Crystal, Symmetry, Case, Method, Remark, Result
copper (Cu), #225, "jump of one solute Sb atom into a neighboring Cu vacancy, d = 2.53 Å, Δ(x, y, z) = (0, 0.5, 0.5) in fractional coordinates", RPBE, not checked against measurements, migration energy Em 0.43 eV
gaseous Ga(CH2tBu)Cl2, -, name: dichloro(neopentyl)gallium, ωB97M-V//ωB97X-D3(BJ), not checked against measurements, adiabatic ionization energy 9.48 eV; adiabatic electron affinity 1.15 eV; negative-ion vertical detachment energy 2.34 eV
amorphous InGaZnO4 with an areal OH density of 6.9 groups/nm², -, "reaction O-ZnEt* + H2O → O-Zn(OH)* + C2H6 (co-reactant's ligand exchange; following O-H* + ZnEt2 → O-ZnEt* + C2H6; the grafted Zn is bonded to two O of the surface), surface supercell of 1.16 nm²", transition-state theory on rev-vdW-DF2//r2SCAN+rVV10, r2SCAN+rVV10 missed its lab check on barriers; one patch of a glass that a learned potential made; the barrier may be largely the molecule's release from another site, "log10 r (r in s⁻¹ per free site), from the gas phase at 1 Torr and 100 °C -6.9; log10 r (r in s⁻¹ per free site), from the gas phase at 1 Torr and 200 °C -5.4; log10 r (r in s⁻¹ per free site), from the gas phase at 1 Torr and 300 °C -4.4; log10 r (r in s⁻¹ per free site), from the gas phase at 1 Torr and 400 °C -3.7; log10 k (s⁻¹) for barrier crossing from the adsorbed state, 100 °C -5.8; log10 k (s⁻¹) for barrier crossing from the adsorbed state, 200 °C -2.1"
clean NiAl(110) slab, -, "Al atom (bonded to O and 2 C, and to Ni of the surface) of intact adsorbed AlMe2(OiPr), surface concentration Γ = 1.08 nm⁻²", r2SCAN ΔSCF on r2SCAN+rVV10 geometries, not checked against measurements, "core-level Al 2p3/2 binding-energy shift (relative to Al bonded to O and 2 C in gaseous AlMe2(OiPr), after adding the adsorbate-free surface's work function) -2.18 eV; initial-state part of the Al 2p3/2 shift (relative to Al bonded to O and 2 C in gaseous AlMe2(OiPr), after adding the adsorbate-free surface's work function) 0.47 eV; final-state (screening) part of the Al 2p3/2 shift (relative to Al bonded to O and 2 C in gaseous AlMe2(OiPr), after adding the adsorbate-free surface's work function) -2.65 eV"
amorphous ternary oxide containing gallium and zinc in a mole ratio of 5 to 1, -, "O atom (neighbours Ga at 1.82 Å (which has 4 O), Ga at 1.87 Å (4 O), Zn at 1.93 Å (4 O); 3.18 Å from the defect) at an O vacancy holding two H (charge 0; as two H on metals; the missing O was bonded to 3 Ga; nearest metals Ga at 1.6 Å, Ga at 2.0 Å, Ga at 2.1 Å, Ga at 3.5 Å and Ga at 3.5 Å)", HSE06 ΔSCF on r2SCAN geometries, not checked against measurements; a learned potential made the glass, O 1s core-level binding energy shift relative to the O average in the defect-free film 0.58 eV
bare Ru(0001) versus amorphous Si3N4 with 4.3 F and 4.3 NH per nm², -, "initial uptake of tricarbonyl(trimethylenemethane)ruthenium with no inhibitor, gas-phase precursor at a pressure of 10 Pa", transition-state theory on rev-vdW-DF2//r2SCAN+rVV10 (no better than guessing on published processes), "this method missed its lab check on sticking probabilities; first steps on ideal surfaces, not a film's selectivity; one patch of a glass that a learned potential made; the slab has a lower form; this approach missed its lab check on selectivity; uptake on Ru(0001) may be too high; uptake on fluorinated Si3N4 may be too low", log10 of the uptake rate on Ru(0001) over that on fluorinated Si3N4 (150 °C) 15.9
reaction W(N(CH3)2)* + O* → W(CH3NCH2)* + OH* on W(110), -, -, harmonic transition-state theory on r2SCAN+rVV10//rev-vdW-DF2, the same calculation in rev-vdW-DF2 missed its lab check on barriers, "log₁₀(k1/s⁻¹), forward step, per site with θ = 1 for each adsorbed reactant, T = 200 °C -4.1; log₁₀(k1/s⁻¹), forward step, per site with θ = 1 for each adsorbed reactant, T = 300 °C -1.3; log₁₀(k1/s⁻¹), forward step, per site with θ = 1 for each adsorbed reactant, T = 400 °C 0.8; common logarithm of the rate constant of the back reaction in s⁻¹ per site, at 300 °C and unit coverages 2.5"
silicon (Si), -, "iron-hydrogen pair (Fe_i–H_i), charge 0, spin 3/2, about Cs symmetry, nucleus: Fe with 9 Si at 2.39 to 2.88 Å, part of the defect and with the most spin", DD-PBE0 on HSE06 geometries, -, spin density integrated over the atom's Voronoi cell 2.507 electrons
amorphous ternary oxide containing indium and gallium in a mole ratio of 1 to 5, -, "In atom (bonded to 6 O at 2.09 to 2.54 Å), quenched structure 1, no defects", DFT-r2SCAN, "such values missed their lab check, which had only other elements; a learned potential made the glass; the sign means little, as η is near 1", ¹¹⁵In quadrupolar coupling constant C_Q -167 MHz; EFG asymmetry parameter η 0.99
gas-phase dissociative electron attachment e⁻ + MoCl2(OEt) → MoCl2⁻ + OEt, -, -, r2SCAN-D4//ωB97X-D3(BJ), not checked against measurements; a structure keeps a stray imaginary mode, 0 K thermochemical limit for the reaction 1.45 eV
a-HfO2 slab with 6.7 surface OH per nm², -, "reaction SiH3Me → SiH2Me* + H* (SiH3Me = methylsilane), 1.19 nm² slab cell, gas phase at 10 Pa", transition-state theory on HSE06-D3(BJ)//r2SCAN+rVV10, r2SCAN+rVV10 missed its lab check on sticking probabilities; one patch of a glass that a learned potential made; with estimated vibrations, decadic logarithm of the rate coefficient in s⁻¹ for reaction out of the adsorbed state at 250 °C 3.8
SiO2, -, "recoiling O atom, α-quartz structure, bonded to 2 Si, 180-atom cell at 0 K, kicked along [-0.78 1 -0.22 -0.16], 89° from pointing at a bonded neighbour, on a line that passes 0.8 Å from the O atom 3.5 Å ahead, one trajectory after a recoil of 13.1 eV", RPBE on r2SCAN geometries, not checked against measurements, trajectory maximum of E_pot − E_pot(perfect crystal) 10.15 eV
Li-Ta co-doped wurtzite GaN with 12.5% Li and 12.5% Ta on the cation sites, -, "single-domain, fully relaxed Ga36Li6Ta6N48 supercell, one special quasi-random structure", DFT-r2SCAN, not checked against measurements, "e31 piezoelectric coefficient -0.50 C/m²; e15 piezoelectric coefficient -0.18 C/m²; e31,eff of a substrate-clamped thin film -0.33 C/m²"
the gas-phase ion-pair formation e⁻ + Fe(CO)3(NH3) → Fe(CO)2(NH3)⁻ + CO⁺ + e⁻, -, -, PBE0-D3(BJ)//ωB97X-D3(BJ), not checked against measurements; a ground state's spin is unsure, 0 K thermochemical limit for the reaction 15.13 eV
the reaction N2H4* → 2 NH2* on Rh(111) precovered with 7.9 NH per nm², -, 1.01 nm² cell, RPBE//rev-vdW-DF2, "the layer rearranges into a higher form than its reference, and a lower one may exist; the barrier may be too high, as the path starts above the reactants' lowest state; the reactant is unbound in this method, so this means little", "intrinsic activation energy of the surface step, from the adsorbed reactant 1.10 eV"
Ca2Ni3Ge2, #51, "r²SCAN geometry, b < c < a setting", DFT-HSE06, -, Sharvin conductance per unit area through the (111) plane 0.424 ×10¹⁵ S/m²
nitrogen-on-oxygen substitutional defect in amorphous indium-gallium-zinc oxide (In:Ga:Zn molar ratio of 5:1:6), -, "on a threefold O site with In neighbors at 2.14, 2.20 and 2.21 Å in the pristine host, Fermi energy at the conduction band edge, with respect to ½N2 and ½O2", DD-PBE0, "a learned potential made the glass; not checked against measurements, and a related check on crystals missed; a single hole may be bound too weakly; one site in one model", defect formation energy E^f[X^q] for q = 0 4.90 eV
dangling O bond (O bonded to only one Al) near the amorphous Al2O3/single-layer WSe2 interface, -, 1.0 Å into the a-Al2O3 from interface 2, HISS, one site in one model; a nearby site is lower; a lower state of another sort isn't counted; the defect moves or rebonds away from this site; not converged with the cell's size; the same calculation in HSE06 missed its lab check, "Hubbard U of the defect level, U_eff, with q = 0 as the middle charge state -0.26 eV"
elementary step Al(N(CH3)2)3* + TiF4* → Al(N(CH3)2)3F* + TiF3* on γ-TiAl(110) with Al termination, -, -, harmonic transition-state theory on RPBE//rev-vdW-DF2, may include the slab's own magnetism, "common logarithm of the rate constant of the back reaction in s⁻¹ per site, at 300 °C and unit coverages 9.2"
gaseous SF4, -, name: sulfur tetrafluoride, ωB97X-D3(BJ), -, zero-point vibrational energy (ZPVE) 0.324 eV; lowest harmonic vibrational frequency 226 cm⁻¹; highest harmonic frequency ω_max 910 cm⁻¹
TaCoSi, #62, "r2SCAN cell and atomic positions, with c > a > b", r2SCAN + SOC, -, "resistivity–mean free path product for transport along a, constant-λ approximation 76.6 ×10⁻¹⁶ Ω m²; b-axis ρ₀λ figure of merit in the constant-mean-free-path approximation 42.3 ×10⁻¹⁶ Ω m²; ρλ along the c axis at constant λ 63.5 ×10⁻¹⁶ Ω m²; resistivity × mean free path (constant MFP, based on direction-averaged conductivity) 57.2 ×10⁻¹⁶ Ω m²"
amorphous In-Ga-Zn oxide (In:Ga:Zn = 2:1:3), -, "O atom (neighbours Ga at 1.84 Å (which has 4 O), Zn at 1.95 Å (4 O), In at 2.19 Å (6 O); 3.5 Å from the defect) at an O vacancy holding one H (charge -1; as H on metal; the missing O was bonded to 1 In, 1 Ga and 2 Zn; nearest metals In at 1.9 Å, Ga at 1.9 Å, Zn at 2.4 Å, Zn at 2.4 Å and Zn at 3.4 Å)", LAK ΔSCF on r2SCAN geometries, "not checked against measurements; a learned potential made the glass; it may ionize in a larger cell; metals trap two of the electrons, and in HSE06 such forms are almost never as stable as charge +1; without the cell's charged background, about 0.2 eV higher per unit of positive charge", O 1s core-level binding energy shift relative to the O average in the defect-free film -0.07 eV
CH adsorbed on Mo(110), -, -, optB88-vdW//rev-vdW-DF2, the same calculation in rev-vdW-DF2 missed its lab check, reaction energy of formation from gaseous CH4 and gaseous H2 0.21 eV
gaseous IrOCl2, -, name: dichlorooxoiridium, B2GP-PLYP-D3(BJ)//ωB97X-D3(BJ), not checked against measurements; spin-contaminated, negative-ion vertical detachment energy 3.31 eV